With DFT-r2SCAN, we obtain for Ag2CuPSe4 [I-4] a copper electric field gradient (Vzz) of -1.27 ×10²¹ V/m², a Cu-site field-gradient asymmetry parameter of 0.00, an absolute value of the nuclear quadrupole coupling constant of copper of 6.78 MHz, a highest ν_NQR(Cu) of 3.39 MHz, a phosphorus electric field gradient (Vzz) of 0.108 ×10²¹ V/m² and a P-site field-gradient asymmetry parameter of 0.00.

Calculations on Cu4PtY [F-43m] with DFT-r2SCAN yield a volume per atom of 14.3 Å^3/atom.

Calculations on CuSb2 [P-3m1] with r2SCAN+rVV10 yield a Cu 3d projected DOS at the Fermi level (states/eV per Cu atom) of 0.11, a Sb 5s projected DOS at the Fermi level (states/eV per Sb atom) of 0.046 and a Sb 5p projected DOS at the Fermi level (states/eV per Sb atom) of 0.50.

Calculations on Na2CeAcS4 [P2/m] with DFT-HSE06 yield a calculated Eg (direct) of 3.06 eV.

With DFT-r2SCAN, we obtain for B4CrV3 [Pmm2] a R at λ = 450 nm of 47 %, a R at λ = 550 nm of 50 %, a R at λ = 633 nm of 57 % and a R at λ = 650 nm of 58 %.

Calculations on I4InMnRb [P2_1/m] with r2SCAN + spin-orbit coupling yield a magnetocrystalline anisotropy K of 0.097 MJ/m³ and a magnetic anisotropy energy (MAE) of 0.17 meV per magnetic atom.

Calculations on AlCa2Zn [Fm-3m] with DFT-r2SCAN yield a dNN(Ca–Al) of 3.20 Å and a dNN(Ca–Zn) of 3.20 Å.

Calculations on Ni5Cu2Sb [I4/mmm] with DFT-r2SCAN yield an avg. Bader vol. (Ni) of 11.2 Å^3, an avg. Bader vol. (Cu) of 11.0 Å^3 and an avg. Bader vol. (Sb) of 15.8 Å^3.

Calculations on CuIn5Rh6 [Cmmm] with DFT-r2SCAN yield a plasma frequency of 4.12 eV, a vF,rms of 7.35 ×10⁵ m/s, a product of resistivity and mean free path of 23.3 ×10⁻¹⁶ Ω m², a smallest principal plasma frequency of 4.10 eV, a largest principal plasma frequency of 4.14 eV and an electrical resistivity times electron mean free path (ρ·λ) for transport along the best axis of 22.2 ×10⁻¹⁶ Ω m².

With r2SCAN+U, we obtain for Ca2Fe22O33 [P1] a B/G ratio of 2.48, a longitudinal sound velocity of 7.35 km/s, a shear sound velocity of 3.76 km/s, a Debye-averaged speed of sound of 4.22 km/s, a Debye temperature (ΘD) of 563 K and a minimum lattice thermal conductivity of 1.7 W/(m K).

Calculations on ScPd6Au [P4/mmm] with DFT-r2SCAN yield a single-crystal elastic constant C11 of 271 GPa, a single-crystal elastic constant C12 of 90.6 GPa, a single-crystal elastic constant C13 of 145 GPa, a single-crystal elastic constant C33 of 208 GPa, a single-crystal elastic constant C44 of 73.6 GPa and a single-crystal elastic constant C66 of 22.0 GPa.

With DFT-HSE06, we obtain for Al2Ca2FeO13Si3 [P2_1/m] a calculated band gap of 1.90 eV.

With DFT-r2SCAN, we obtain for MgScY [P4/nmm] an Y 4d orbital occupancy per atom of 2.4, a centroid of the occupied Y 4d PDOS (EF = 0) of -0.98 eV, a Sc 3d orbital occupancy per atom of 1.7 and a centroid of the occupied Sc 3d PDOS (EF = 0) of -0.82 eV.

Calculations on BRh5Si2 [Pbam] with DFT-r2SCAN yield a real permittivity ε′ at 633 nm of -4.7 and an imaginary part of the dielectric constant at a wavelength of 633 nm of 20.

With r2SCAN+U, we obtain for F6FeLiRa [P312] a volume per atom of 15.4 Å^3/atom.

With r2SCAN+rVV10, we obtain for BrRh2Sr2 [P6_3/mmc] a closest Rh–Rh contact distance of 2.47 Å, a dNN(Sr–Rh) of 3.17 Å and a dNN(Sr–Br) of 3.36 Å.

With r2SCAN+rVV10, we obtain for LaCoB [P4/nmm] an ε2^inter(0.5 eV) of 32, an ε2^inter(0.75 eV) of 39, an ε2^inter(1 eV) of 27, an ε2^inter(1.25 eV) of 24, an ε2^inter(1.5 eV) of 19 and an ε2^inter(2 eV) of 15.

With DFT-r2SCAN, we obtain for CaAg8 [I4/mmm] an Ag 4d orbital occupancy per atom of 9.9 and a centroid of the occupied Ag 4d PDOS (EF = 0) of -4.91 eV.

Calculations on AgAu4Ge3Sr2 [P-4m2] with DFT-r2SCAN yield a mean atoms-in-molecules (AIM) charge on Sr of 1.46 e, a mean atoms-in-molecules (AIM) charge on Ag of -0.04 e, a mean atoms-in-molecules (AIM) charge on Au of -0.79 e and a mean atoms-in-molecules (AIM) charge on Ge of 0.09 e.

With DFT-r2SCAN, we obtain for AgAlSr2Zn6 [C2/m] a R at λ = 450 nm of 63 %, a R at λ = 550 nm of 66 %, a R at λ = 633 nm of 67 % and a R at λ = 650 nm of 67 %.

With DFT-r2SCAN, we obtain for AgPt4Y [F-43m] an unscreened plasma energy of the conduction electrons of 5.07 eV, a plasmonic quality factor −ε1/ε2 at 633 nm of 0.12, a total solar absorptance of an opaque surface of 37 %, a visible light transmittance of a 10 nm film of 22 % and a ⟨ε2^inter⟩ (800–2500 nm) of 38.

With DFT-r2SCAN, we obtain for N3PTi4 [P6_3/mmc] an avg. Bader vol. (Ti) of 8.2 Å^3, an avg. Bader vol. (P) of 18.4 Å^3 and an avg. Bader vol. (N) of 11.6 Å^3.

Calculations on LiO12Pu3Tl2 [C2/m] with r2SCAN+U yield a lithium electric field gradient (Vzz) of 0.031 ×10²¹ V/m², a Li-site field-gradient asymmetry parameter of 0.11, an absolute value of the nuclear quadrupole coupling constant of lithium of 0.030 MHz, a highest ν_NQR(Li) of 0.015 MHz, a thallium electric field gradient (Vzz) of 6.95 ×10²¹ V/m² and a Tl-site field-gradient asymmetry parameter of 0.18.

With DFT-r2SCAN, we obtain for ErPt3 [Pm-3m] a G of 82.2 GPa, a Young's modulus (Y) of 216 GPa, a lateral contraction ratio ν of 0.32, a mass density of 18.6 g cm⁻³, a bulk modulus under hydrostatic loading of 196 GPa and an AU of 0.26.